Computed values

PET-OMAD-S (machine-learned potential) gives intermetallic Y2Sc3 (I4/mmm) an energy of formation of 0.1 eV/atom.
r2SCAN predicts that CdGeTeO6 (P312) has an energy of formation of -1.4 eV/atom.
PET-OMat-S (machine-learned potential) predicts that intermetallic AuCuNi3Sn2 (Cm) has an energy of formation of 0.0 eV/atom.
HSE06 predicts that ZrOsAs (P-62m) (remark: doubtful: it includes the strain energy of another functional's geometry) has an energy of formation of -0.8 eV/atom.
PET-OMat-S (machine-learned potential) predicts that titanium copper gallium nitride (Ti4CuGaN2) (P-6m2) has an energy of formation of -1.1 eV/atom.
r2SCAN+rVV10 gives intermetallic Ti2Co3Al (Cmmm) (remark: doubtful: it includes the strain energy of another functional's geometry) an energy of formation of -0.5 eV/atom.
rVV10 predicts that an ultrathin sheet of zirconium rhenium sulfide (ZrReS4) (C2/m) (1L nanosheet) has an energy of formation of -0.9 eV/atom.
r2SCAN gives Na2TlPO4 (I-42m) an energy of formation of -2.1 eV/atom.
PBEsol gives cobalt thallium oxide (Co3Tl2O8) (C2/m) an energy of formation of -1.0 eV/atom.
rev-vdW-DF2 predicts that ordered Sb2Te0.5Se2.5 (Cm) has an energy of formation of -0.3 eV/atom.
PBEsol gives intermetallic NbCoAl (Pnma) an energy of formation of -0.4 eV/atom.
r2SCAN+rVV10 gives intermetallic ZrNiCuAl (F-43m) an energy of formation of -0.5 eV/atom.